With r2SCAN+rVV10, we obtain for hexagonal BN (0001)/SiO2 (101) (I-42d) a separation work of 0.17 J m-2, a smallest cross-interface atomic separation of 2.70 Å and an interface dipole potential of 0.07 eV.

With r2SCAN with HSE06 band edges, we obtain for Na on Hf's site in monoclinic HfO2 (space group P21/c) (in the growth that favours it most) a defect formation energy with EF halfway between the VBM and CBM of 0.46 eV.

Calculations on NaBa3IrO6 (space group R-3c, No. 167) with r²SCAN yield a Curie–Weiss θ of 5.5 K.

With r2SCAN + SOC, we obtain for TlPbCrCl6 (space group P312, No. 149) an orbital contribution to the Cr magnetic moment with spins oriented along [0 0.09 1] of -0.021 μB and an orbital contribution to the Cr magnetic moment with spins oriented along [0 1 −0.11] of -0.021 μB.

Calculations on Mo on In's site in amorphous InGaZnO4 with HSE (remark: this method missed its lab check; a learned potential made the glass; only 2 of 6 sites gave a value) yield a standard deviation over sites of the vertical charge transition level above the VBM, charge +3 to +2 of 0.18 eV.

With rVV10, we obtain for cubic Laves phase MgCu2 a bulk modulus of 91 GPa. In experiments on it, the bulk modulus is 89.4 GPa (Voigt average from measured stiffnesses).

With r2SCAN + SOC, we obtain for NbFeNi (space group Imma, No. 74) an orbital contribution to the Nb magnetic moment with spins oriented along [0 1 0.41] of -0.001 μB, an orbital contribution to the Fe magnetic moment with spins oriented along [0 1 0.41] of 0.052 μB, an orbital contribution to the Ni magnetic moment with spins oriented along [0 1 0.41] of 0.032 μB and a μ_orb of Fe (spins ∥ a) of 0.054 μB.

With r2SCAN+rVV10 with HSE06 band edges, we obtain for the tetragonal CdZnTe2 (100) [zincblende (110)]/cubic C (110) interface (remark: this method missed its lab check) an Ev(CdZnTe2) - Ev(C) of 0.15 eV.

Calculations on LiCo6Ge6 (space group P6/mmm, No. 191) with r²SCAN yield a magnetic moment per atom of 0.10 μ_B/atom.

With r²SCAN, we obtain for SrPtCuIn5 (space group Imm2) a principal component of the electric field gradient at the platinum site of 2.15 ×10²¹ V/m² and a quadrupole asymmetry parameter for platinum of 0.33.

With HSE06 + SOC, we obtain for SnAs4Se7 (space group P-3m1, No. 164) an undoped thermopower at 300 K with ∇T along c of -320 μV K⁻¹ and an undoped thermopower at 600 K with ∇T along c of 279 μV K⁻¹.

Calculations on LaTe3 (space group Cmcm, No. 63) with HSE06 + SOC yield an intrinsic Seebeck coefficient at 300 K of 0 μV K⁻¹, an intrinsic Seebeck coefficient at 600 K of 0 μV K⁻¹ and an intrinsic Seebeck coefficient at 900 K of -1 μV K⁻¹.

Calculations on Cr on Hf's site in HfZr3O8 (space group I-42m) with r2SCAN with HSE06 band edges yield a ZPL position for electron capture by a center of charge 0 of 3.18 eV, a lattice reorganization energy λ (e⁻ capture, initial q = 0) of 1.81 eV, a mean phonon energy Eph for capture of an electron by the 0 charge state of 55 meV, a lower-bound estimate of the Huang–Rhys parameter S for electron trapping in charge state 0 of 32.9, a classical barrier for nonradiative electron capture in the 0 charge state of 0.26 eV and a PL peak position for radiative electron capture by the 0 charge state of 1.38 eV.

Calculations on the 197Au Mössbauer parameters of RhAuZn4 (space group Immm, No. 71) with r²SCAN yield a nuclear quadrupole splitting of Au of -2.97 mm/s, a principal component of the electric field gradient at the gold site of -27.7 ×10²¹ V/m² and a quadrupole asymmetry parameter for gold of 0.25.

With r2SCAN+rVV10, we obtain for orthorhombic MgSiN2 (010)/trigonal SiO2 (10-10) a smallest cross-interface atomic separation of 1.67 Å.

Calculations on NaCr(CO3)2 (space group R-3, No. 148) with r2SCAN + SOC yield a magnetocrystalline anisotropy K of -0.0089 MJ/m³ and a magnetocrystalline anisotropy (MCA) of -0.0056 meV per magnetic atom.